Task: estimate the r2SCAN meta-GGA result for dissolved Ag in Ni2Al3 [P-3m1] (rich limits set by the pure elements or spontaneous vacancies, ignoring other compounds) (remark: this method missed its lab check; this route is in doubt).
Answer: Q (V_Ni mechanism, equilibrium, Ni-rich, from the most stable site) 5.82 eV, Q (V_Al mechanism, equilibrium, Ni-rich, from the most stable site) 2.95 eV, Q (V_Ni mechanism, equilibrium, Al-rich, from the most stable site) 3.25 eV and Q (V_Al mechanism, equilibrium, Al-rich, from the most stable site) 5.70 eV

Task: estimate the PBEsol on r²SCAN geometries result for dissolved Co in cubic Ni₃Si [Pm3̄m] (Δμ_i ≤ 0 and vacancy E_f ≥ 0 as the only bounds on the rich limits, no limits from other compounds) (remark: the same calculation in r2SCAN missed its lab check; this route is in doubt).
Answer: Q (V_Ni mechanism, equilibrium, Ni-rich, from the most stable site) 2.94 eV and Q (V_Ni mechanism, equilibrium, Si-rich, from the most stable site) 2.23 eV

Task: estimate the RPBE on r²SCAN geometries result for dissolved Sb in cubic NiAl [Pm3̄m] (Δμ_i ≤ 0 and vacancy E_f ≥ 0 as the only bounds on the rich limits, no limits from other compounds) (remark: the same calculation in r2SCAN missed its lab check; may not be converged with the cell's size; this route is in doubt).
Answer: Q (V_Ni mechanism, equilibrium, Ni-rich, from the most stable site) 5.84 eV and Q (V_Ni mechanism, equilibrium, Al-rich, from the most stable site) 2.71 eV